{"compound": "ThRuSi3", "space_group": "I4mm", "method": "DFT-r2SCAN", "room-temperature resistivity [μΩ-cm]": 28.0}
{"compound": "Zr2CSb", "space_group": "P63/mmc", "method": "DFT-r2SCAN", "room-temperature resistivity [μΩ-cm]": 27.0}
{"compound": "Zr3Rh2PdZn3", "space_group": "P-62m", "method": "DFT-r2SCAN", "room-temperature resistivity [μΩ-cm]": 68.0}
{"compound": "HfFe4Al8", "space_group": "I4/mmm", "method": "DFT-PBEsol", "room-temperature resistivity [μΩ-cm]": 20.0}